First-principles data

| compound | space group | system | theory | remark | E_form [eV] |
|---|---|---|---|---|---|
| H2Cu3O2F4 | #14 | neutral vacant O site (Va_O), 44 atoms per supercell, pure elements as reference | PBEsol | not the ground state | 2.55 |
| PdAu3Cu2In3 | #189 | neutral Au on the In site (Au_In), 27 atoms per supercell, pure elements as reference | r²SCAN+SOC | doubtful: it includes the strain energy of another functional's geometry | 0.10 |
| Sr2Au3Bi | #69 | neutral vacant Au site (Va_Au) (site 1 of 2), 36 atoms per supercell, pure elements as reference | PBEsol | - | 1.04 |
| Mg3Y3IrPt2 | P31m | neutral N interstitial, 27-atom cell, from the pure elements | mBEEF | doubtful: it includes the strain energy of another functional's geometry | -1.16 |
| CrPd6Sn | #123 | neutral Cr on the Sn site (Cr_Sn), 32 atoms per supercell, pure elements as reference | r2SCAN | - | 1.40 |
| Ti3TaRu3Co | #99 | neutral Co on the Ru site (Co_Ru) (next to 1 Co, 5 Ru and 8 Ti), 32 atoms per supercell, pure elements as reference | SevenNet-l3i5 (machine-learned potential) | - | 0.88 |
| LaRu2GeP | I4mm | neutral Ge-on-Ru antisite, 25-atom cell, from the pure elements | rev-vdW-DF2 | doubtful: it includes the strain energy of another functional's geometry | 2.63 |
| InGaAl2S6 | C2/c | neutral S vacancy (next to 1 Al, 1 Ga and 1 In), 40-atom cell, from the pure elements | PBEsol | - | 1.92 |
| TaWSe4 | #187 | neutral F in an interstitial position (F_i), 24 atoms per supercell, pure elements as reference | PET-MAD-S 1.6 (machine-learned potential) | doubtful: it includes the strain energy of another functional's geometry | -0.92 |
| Ir7Al | #225 | neutral vacant Al site (Va_Al), Al-rich limit, 32-atom supercell | rev-vdW-DF2 | doubtful: it includes the strain energy of another functional's geometry | 3.23 |
| Ca3Ag2Zn | #65 | neutral vacant Ag site (Va_Ag), 24 atoms per supercell, pure elements as reference | vdW-DF-cx | doubtful: it includes the strain energy of another functional's geometry | 1.06 |
| Hf3Zr4VN8 | #166 | neutral vanadium on the Zr site (site 2 of 2), 32 atoms per supercell, pure elements as reference | MACE-MPA-0 (machine-learned potential) | - | 1.36 |
| SrNiSn2Ge | #107 | neutral Ni on the Ge site (Ni_Ge), 25 atoms per supercell, pure elements as reference | LDA | doubtful: it includes the strain energy of another functional's geometry | 1.20 |
| AgCN4H4 | P-1 | neutral H interstitial, 40-atom cell, from the pure elements | r²SCAN+D3(BJ)-ATM | doubtful: the cell isn't fully relaxed | 1.08 |
| W2Si | I4/mcm | neutral Si vacancy, 24-atom cell, Si-rich | MS-PBEl | doubtful: it includes the strain energy of another functional's geometry | 2.05 |
| Ga2NAs | Pm | neutral Ga vacancy (site 3 of 6), 24-atom cell, from the pure elements | r2SCAN | - | 2.04 |